ordered Zr0.5Ti0.5O2 [P2/c, no. 13] / DFT (LDA) / volume: 12.4 Å³ per atom